Within r2SCAN, V₁₄Cd₃C₇ in R3m, rhombohedral is found to have a ΔE vs. competing phases of 48 meV atom⁻¹, an E_coh per atom of 5.53 eV per atom and a DOS at E_F of 0.63 per eV per atom.